Computed values

1. RbLiGeF6 (P312), +1% biaxial strain in the (11-20) plane: SevenNet-l3i5 (machine-learned potential) strain energy 0.476 meV atom⁻¹, average of the two in-plane principal stresses (tension taken as positive) 0.468 GPa
2. Mg3RuAu2 (P4/mmm): HSE06 density of states within about 0.2 eV of the Fermi energy 0.272 states/eV per atom
3. hexaiodobenzene (C$_6$I$_6$), ε$_{biax}$ = -2.25% in the (001) plane: HSE06+D3 calculated E$_g$ 2.02 eV
4. InAl3P3As (P3m1), on the lattice of GaAl3P3As: PBEsol bulk elastic modulus 98 GPa
5. In1 Pd1 (#12): LDA density of states within about 0.2 eV of the Fermi energy 0.372 states/eV per atom
6. Al4 Co7 Sn1 (#164): SevenNet-l3i5 (machine-learned potential) lowest Γ-point phonon frequency excluding acoustic modes (imaginary reported as negative) 74.14 1/cm
7. CoCu7 (P-6m2): SevenNet-0 (machine-learned potential) elastic stiffness coefficient c$_{44}$ 12.86 GPa, Poisson's ratio (Voigt–Reuss–Hill average) 0.387, polycrystalline longitudinal sound velocity 4.362 km s⁻¹, S-wave velocity of the polycrystalline material 1.871 km s⁻¹, θ$_D$^el 269.0 K
8. F6 In1 Sb1 (#148), ε$_{biax}$ = -1.5% in the (0001) plane: r2SCAN (remark: doubtful) directionally averaged hole effective mass (harmonic mean) 1.758 m0
9. As2 Ba3 S8 (#164), ε$_{biax}$ = +1.5% in the (0001) plane: DD-r2SCANH strong-absorption onset (α = 10 μm⁻¹) 4.372 eV, power reflection coefficient at 589 nm 14.73 %, index of refraction at 589 nm 2.246, imaginary part of the refractive index at 589 nm 0.000, index of refraction at 193 nm 2.919, imaginary part of the refractive index at 193 nm 1.021
10. Hf3 Ir6 Ti1 Y2 (#71): PBEsol cell volume per atom 17.3 Å³/atom
11. 27H-SiC (P3m1), -0.5% uniaxial strain along [11-20]: EDIP (force field) strain energy 0.315 meV atom⁻¹, tension-positive uniaxial stress -1.952 GPa
12. Al2 Cu3 Fe1 Hf2 (#156): r2SCAN mass per unit volume 9.207 g/cm3, average nearest-neighbor distance 2.519 angstrom, a-axis length 4.137 angstrom, length of lattice vector c 7.998 angstrom, average distance from the Fe site to its 11 nearest neighbors 2.634 angstrom